DFT results

formula; space group; system; method; remark; result
TiTaCAl (11-20); R3m, rhombohedral; film 9.2 angstroms in thickness; optB88-vdW; -; DOS within ~0.2 eV of E_F 0.526 states/eV per atom
B32 AlLi; -; -; PBE; -; "DOS within ~0.2 eV of E_F 0.180 states/eV per atom; average v_F 5.537 10⁵ m/s"
ordered Sn0.5Ge0.25Si0.25 (010); Cm, monoclinic; film 5.5 angstroms in thickness; LDA; doubtful; DOS within ~0.2 eV of E_F 0.537 states/eV per atom
Ag3Ni (111); Pm-3m, cubic; film 6.8 angstroms in thickness; r2SCAN; doubtful; DOS within ~0.2 eV of E_F 0.470 states/eV per atom
rutile IrO2 (001); -; film 4.7 angstroms in thickness; WC; -; DOS within ~0.2 eV of E_F 1.054 states/eV per atom
CrB-type CaSi (001); Cmcm, orthorhombic; film 9.7 angstroms in thickness; RPBE; doubtful; DOS within ~0.2 eV of E_F 0.245 states/eV per atom
ReMoS2Te2; Cm, monoclinic; -; optB86b-vdW; -; DOS within ~0.2 eV of E_F 0.416 states/eV per atom
NiPtTi2Si2 (100); Pmn2_1, orthorhombic; film 3.7 angstroms in thickness; PBEsol; -; DOS within ~0.2 eV of E_F 0.883 states/eV per atom